DFT results

We ran r²SCAN on a Si dangling bond back-bonded to three Si atoms near the interface of a Si(001)/SiO₂/Al₂O₃ stack (top interface SiO₂/Si(001), no. 1, 0.5 Å on the Si side) (remark: one site in one model; shallow levels aren't counted) and found that its preferred charge state for a Fermi level at the Si valence-band edge is 0.00 e and its stable defect charge at the n-type limit of the Si gap (EF = E_CBM) is -1 e.